Calculated properties

1. thallium manganese tin chloride Tl2MnSnCl6 (R-3): HSE sizes of the largest moments within atomic spheres (Mn) 4.47 μB
2. Y2CoPt3Al4 (P-4m2): r²SCAN mean Bader basin volume (Y) 15.5 Å³, mean Bader basin volume (Co) 19.5 Å³, mean Bader basin volume (Pt) 33.4 Å³, mean Bader basin volume (Al) 7.1 Å³
3. Sr2GaSnS5 (Cmc21): r²SCAN mean Bader basin volume (Sr) 18.8 Å³, mean Bader basin volume (Ga) 12.4 Å³, mean Bader basin volume (Sn) 18.3 Å³, mean Bader basin volume (S) 29.3 Å³
4. Ca2CoRhO6 (P-1): r2SCAN+U states at the Fermi level per eV per atom of its element (Ca 3d) 0.028, states at the Fermi level per eV per atom of its element (Co 3d) 0.096, states at the Fermi level per eV per atom of its element (Rh 4d) 1.02, states at the Fermi level per eV per atom of its element (O 2p) 0.18
5. CaNiPd (Imma): r²SCAN volume 16.9 Å³ per atom
6. Zr4AlC2Se (P-6m2): r²SCAN shear modulus 106 GPa, Young's modulus 255 GPa, Poisson ratio 0.20, density 6.05 g/cm³, hydrostatic bulk modulus 142 GPa, universal anisotropy index 0.02
7. Ag4SiS4 (C2): r2SCAN shifted to the HSE06 gap calculated onset above band gap 0.78 eV, onset of direct absorption at 10 per μm 2.49 eV, direct absorption at 589 nm 0.97 per μm, efficiency of an ideal solar cell 0.5 μm thick by direct absorption 14.7 %
8. Cr-Ni compound CrNi7 (Fm-3m): r²SCAN plasma frequency 4.88 eV, rms Fermi velocity 2.78 ×10⁵ m/s, resistivity times mean free path 6.27 ×10⁻¹⁶ Ω m², spin polarisation of current -2 %
9. YCl3·6H2O (P2/c): r2SCAN+rVV10 field gradient Vzz (Y) -4.76 ×10²¹ V/m², field gradient's asymmetry (Y) 0.91
10. TaIr5Al4 (P4/mmm): r²SCAN volume 13.9 Å³ per atom
11. CaLaTi2O6 (P2): r2SCAN+U calculated band gap 0.29 eV
12. K-Au-Pb compound K3Au5Pb (Imma): r²SCAN bulk modulus 45 GPa
13. BaNiSi (Pnma): r²SCAN colour CIELAB (L*) 71, colour CIELAB (a*) 0.00, colour CIELAB (b*) 7, colour CIELAB (C*) 7
14. Pd-Pt-Zn compound Pd12PtZn3 (P4/mmm): r²SCAN electrons per atom (filled shells, Pd 4d) 9.4, band centre from the Fermi level (filled shells, Pd 4d) -2.61 eV, electrons per atom (filled shells, Pt 5d) 9.0, band centre from the Fermi level (filled shells, Pt 5d) -2.75 eV, electrons per atom (filled shells, Zn 3d) 10, band centre from the Fermi level (filled shells, Zn 3d) -6.95 eV
15. europium aluminum sulfide EuAl2S4 (Cccm): r²SCAN elastic constant (C44) 18.9 GPa, elastic constant (C55) 25.1 GPa, elastic constant (C66) 29.2 GPa
16. sodium gold bromide NaAuBr4 (P21/c): r2SCAN + spin-orbit coupling valence spin splitting 0.00 meV, valence spin splitting coefficient α 0.00 eV Å, conduction spin splitting 0.00 meV, conduction spin splitting coefficient α 0.00 eV Å